According to r²SCAN, the (110) surface of zinc-blende GaAs (F-43m) (10.1 Å film) has a mean NN distance of 2.437 Å, a slab thickness between the outermost nuclei of 8.474 Å and a shortest interatomic distance of 2.418 Å.

At the PBE level, the (010) surface of W2Mo (Fmmm) (11.3 Å film) shows a mean NN distance of 2.693 Å, a slab thickness between the outermost nuclei of 8.840 Å and a shortest interatomic distance of 2.673 Å.

According to PBEsol, orthorhombic ordered W₀.₅Mo₀.₅O₃ (#35) (remark: doubtful) has a mean NN distance of 1.782 Å.

According to PBEsol, a (001) slab of cubic Li (#225) (thickness t = 19.4 Å) has a mean NN distance of 3.048 Å, a slab thickness between the outermost nuclei of 17.24 Å and a shortest interatomic distance of 3.039 Å.

At the PBEsol level, a (010) slab of MnP-type PtGe (#62) (thickness t = 5.5 Å) shows a mean NN distance of 2.458 Å, a slab thickness between the outermost nuclei of 3.732 Å and a shortest interatomic distance of 2.435 Å.

At the LDA level, a (010) slab of monoclinic ZrO₂ (#14) (thickness t = 5.2 Å) shows a mean NN distance of 1.967 Å, a slab thickness between the outermost nuclei of 4.141 Å and a shortest interatomic distance of 1.917 Å.

According to PBE, a slab model of the (111) surface of Fe₃Pt (thickness ≈ 9 Å, Ni substituted for the outermost Fe) has a mean NN distance of 2.524 Å, a thickness between the outermost atoms of 6.393 Å and a distance from a substituted site to the nearest host atom in the film of 2.499 Å.

At the PBEsol level, a (100) slab of tetragonal BeZnSnGeP₄ (#82) (thickness t = 13.5 Å) shows a mean NN distance of 2.252 Å, a slab thickness between the outermost nuclei of 12.89 Å and a shortest interatomic distance of 2.111 Å.